Q: What does r2SCAN+rVV10 give for Rb2Li2CeTe4 in C2/m?
A: The hole mass (along b) is 1.4 m_e, the hole mass (at 6° from a) is 1.8 m_e and the hole mass (at 6° from the normal to the ab plane) is 5.2 m_e.

Q: What does r2SCAN+rVV10 give for Ag5GaTe6 in C2/m?
A: The nearest neighbours (Ag–Te) is 2.77 Å and the nearest neighbours (Ga–Te) is 2.81 Å.

Task: estimate the HSE06 result for Sr4Fe3ReO12 in Im-3m.
Answer: calculated band gap with spin-orbit coupling 1.32 eV

Task: estimate the r2SCAN result for Sr2NiBiN in P4/mmm, #123.
Answer: field gradient Vzz (Sr) 6.66 ×10²¹ V/m², field gradient's asymmetry (Sr) 0.35, quadrupole coupling size (Sr) 49.1 MHz, highest NQR line (Sr) 8.11 MHz, field gradient Vzz (Ni) 0.02 ×10²¹ V/m² and field gradient Vzz (Bi) 80.5 ×10²¹ V/m²